We ran r2SCAN shifted to the HSE06 gap with spin–orbit coupling on Pb2AgRbBr6 (R3) and found that its refractive index n (λ → ∞) is 2.15, its high-frequency relative permittivity is 4.60, its 589 nm refractive index is 2.34, its long-wavelength Δn is 0.008, its optical birefringence at 589 nm is 0.009 and its lowest photon energy with direct absorption coefficient α_dir ≥ 1 μm⁻¹ is 2.42 eV.
When GaAuSe2 (Cc) is calculated with r2SCAN+rVV10 shifted to the HSE06 gap, the refractive index n (λ → ∞) is 2.88, the high-frequency relative permittivity is 8.28, the 589 nm refractive index is 3.21, the long-wavelength Δn is 0.199, the optical birefringence at 589 nm is 0.174 and the lowest photon energy with direct absorption coefficient α_dir ≥ 1 μm⁻¹ is 2.46 eV.
When Na3VO2(HIO6)·5H2O (P-1) is calculated with r2SCAN+rVV10 shifted to the HSE06 gap, the refractive index n (λ → ∞) is 1.69, the high-frequency relative permittivity is 2.84, the 589 nm refractive index is 1.71, the long-wavelength Δn is 0.062, the optical birefringence at 589 nm is 0.067 and the νd is 33.
When C30H30ClNO6S (P1) is calculated with r2SCAN+rVV10 shifted to the HSE06 gap, the refractive index n (λ → ∞) is 1.71, the high-frequency relative permittivity is 2.94, the 589 nm refractive index is 1.75, the long-wavelength Δn is 0.209, the optical birefringence at 589 nm is 0.238 and the νd is 25.
We ran r2SCAN+rVV10 shifted to the HSE06 gap on Rb2NpS4 (I4/mmm) and found that its refractive index n (λ → ∞) is 2.73, its high-frequency relative permittivity is 7.44, its 589 nm refractive index is 2.08, its long-wavelength Δn is 0.291, its optical birefringence at 589 nm is 0.873 and its lowest photon energy with direct absorption coefficient α_dir ≥ 1 μm⁻¹ is 1.24 eV.
When Sr5(BO3)3Br (C2221) is calculated with r2SCAN shifted to the HSE06 gap, the refractive index n (λ → ∞) is 1.71, the high-frequency relative permittivity is 2.94, the 589 nm refractive index is 1.73, the long-wavelength Δn is 0.011, the optical birefringence at 589 nm is 0.011 and the νd is 57.
We ran r2SCAN+U+rVV10 shifted to the HSE06 gap on MnH2F6 (C2/c) and found that its refractive index n (λ → ∞) is 1.57, its high-frequency relative permittivity is 2.46, its 589 nm refractive index is 1.59, its long-wavelength Δn is 0.087, its optical birefringence at 589 nm is 0.093 and its νd is 33.
When ScOF (scandium oxide fluoride) (Fddd) is calculated with r2SCAN shifted to the HSE06 gap, the refractive index n (λ → ∞) is 1.80, the high-frequency relative permittivity is 3.25, the 589 nm refractive index is 1.83, the long-wavelength Δn is 0.054, the optical birefringence at 589 nm is 0.057 and the νd is 49.
We ran r2SCAN+rVV10 shifted to the HSE06 gap on CsMgGaBr4 (P21/m) and found that its refractive index n (λ → ∞) is 1.88, its high-frequency relative permittivity is 3.53, its 589 nm refractive index is 1.94, its long-wavelength Δn is 0.066, its optical birefringence at 589 nm is 0.089 and its νd is 19.
When LiAlP2S6 (C2/c) is calculated with r2SCAN+rVV10 shifted to the HSE06 gap, the refractive index n (λ → ∞) is 2.31, the high-frequency relative permittivity is 5.34, the 589 nm refractive index is 2.40, the long-wavelength Δn is 0.194, the optical birefringence at 589 nm is 0.221 and the νd is 19.
When SrBaNH (R3m) is calculated with r2SCAN shifted to the HSE06 gap, the refractive index n (λ → ∞) is 2.31, the high-frequency relative permittivity is 5.35, the 589 nm refractive index is 2.55, the long-wavelength Δn is 0.017, the optical birefringence at 589 nm is 0.021 and the lowest photon energy with direct absorption coefficient α_dir ≥ 1 μm⁻¹ is 2.68 eV.
When HfBaSe3 (C2/c) is calculated with r2SCAN+rVV10 shifted to the HSE06 gap, the refractive index n (λ → ∞) is 3.14, the high-frequency relative permittivity is 9.87, the 589 nm refractive index is 2.50, the long-wavelength Δn is 0.530, the optical birefringence at 589 nm is 1.115 and the lowest photon energy with direct absorption coefficient α_dir ≥ 1 μm⁻¹ is 0.57 eV.
We ran r2SCAN+rVV10 shifted to the HSE06 gap on CdPbCa2Cl8 (P2/m) and found that its refractive index n (λ → ∞) is 1.82, its high-frequency relative permittivity is 3.31, its 589 nm refractive index is 1.86, its long-wavelength Δn is 0.051, its optical birefringence at 589 nm is 0.055 and its νd is 31.
We ran r2SCAN shifted to the HSE06 gap on Cu2Na3O4 (P21/c) and found that its refractive index n (λ → ∞) is 1.99, its high-frequency relative permittivity is 3.98, its 589 nm refractive index is 2.43, its long-wavelength Δn is 0.616, its optical birefringence at 589 nm is 1.302 and its lowest photon energy with direct absorption coefficient α_dir ≥ 1 μm⁻¹ is 1.99 eV.
We ran r2SCAN+rVV10 shifted to the HSE06 gap on Na3Ca2NbSe6 (C2/m) and found that its refractive index n (λ → ∞) is 2.81, its high-frequency relative permittivity is 7.88, its 589 nm refractive index is 2.93, its long-wavelength Δn is 0.162, its optical birefringence at 589 nm is 0.208 and its lowest photon energy with direct absorption coefficient α_dir ≥ 1 μm⁻¹ is 1.56 eV.
When PtCdF6 (R-3) is calculated with r2SCAN shifted to the HSE06 gap, the refractive index n (λ → ∞) is 1.68, the high-frequency relative permittivity is 2.83, the 589 nm refractive index is 1.71, the long-wavelength Δn is 0.022, the optical birefringence at 589 nm is 0.025 and the νd is 38.
We ran r2SCAN shifted to the HSE06 gap on Ca3F7 (C2/m) and found that its refractive index n (λ → ∞) is 1.63, its high-frequency relative permittivity is 2.65, its 589 nm refractive index is 1.72, its long-wavelength Δn is 0.437, its optical birefringence at 589 nm is 0.626 and its lowest photon energy with direct absorption coefficient α_dir ≥ 1 μm⁻¹ is 3.21 eV.
We ran r2SCAN+rVV10 shifted to the HSE06 gap on C12H14N2O2S (P21) and found that its refractive index n (λ → ∞) is 1.77, its high-frequency relative permittivity is 3.12, its 589 nm refractive index is 1.80, its long-wavelength Δn is 0.094, its optical birefringence at 589 nm is 0.104 and its νd is 29.
When Au2NaRb3P2 (Pm) is calculated with r2SCAN+rVV10 shifted to the HSE06 gap, the refractive index n (λ → ∞) is 2.67, the high-frequency relative permittivity is 7.11, the 589 nm refractive index is 3.50, the long-wavelength Δn is 0.635, the optical birefringence at 589 nm is 1.550 and the lowest photon energy with direct absorption coefficient α_dir ≥ 1 μm⁻¹ is 1.59 eV.
We ran r2SCAN shifted to the HSE06 gap with spin–orbit coupling on AuPF6 (Fm-3m) and found that its refractive index n (λ → ∞) is 1.40, its high-frequency relative permittivity is 1.96, its 589 nm refractive index is 1.41, its νd is 46, its lowest photon energy with direct absorption coefficient α_dir ≥ 1 μm⁻¹ is 3.70 eV and its calculated absorption onset energy minus bandgap is 0.69 eV.
When Cu6Cs7F19 (P21/c) is calculated with r2SCAN shifted to the HSE06 gap, the refractive index n (λ → ∞) is 1.53, the high-frequency relative permittivity is 2.34, the 589 nm refractive index is 1.54, the long-wavelength Δn is 0.012, the optical birefringence at 589 nm is 0.015 and the νd is 50.
When PdTlIO6 (P312) is calculated with r2SCAN shifted to the HSE06 gap, the refractive index n (λ → ∞) is 2.30, the high-frequency relative permittivity is 5.28, the 589 nm refractive index is 2.52, the long-wavelength Δn is 0.169, the optical birefringence at 589 nm is 0.200 and the lowest photon energy with direct absorption coefficient α_dir ≥ 1 μm⁻¹ is 2.68 eV.
When TaLiO2 (P63/mmc) is calculated with r2SCAN shifted to the HSE06 gap, the refractive index n (λ → ∞) is 2.64, the high-frequency relative permittivity is 6.96, the 589 nm refractive index is 2.86, the long-wavelength Δn is 0.821, the optical birefringence at 589 nm is 1.071 and the lowest photon energy with direct absorption coefficient α_dir ≥ 1 μm⁻¹ is 2.71 eV.
When BaGeS2 (Pmc21) is calculated with r2SCAN+rVV10 shifted to the HSE06 gap, the refractive index n (λ → ∞) is 2.70, the high-frequency relative permittivity is 7.27, the 589 nm refractive index is 3.34, the long-wavelength Δn is 0.410, the optical birefringence at 589 nm is 1.294 and the lowest photon energy with direct absorption coefficient α_dir ≥ 1 μm⁻¹ is 1.66 eV.